Simulation summary

AM05 gives trigonal SrCuO6I (P312) a largest atomic spin magnetic moment of 0.000 μB. DD-RSH-CAM predicts that monoclinic Gd2Si2O7 (C2/m) (ε_biax = +0.75% in the (100) plane) has a largest atomic spin magnetic moment of 6.982 μB.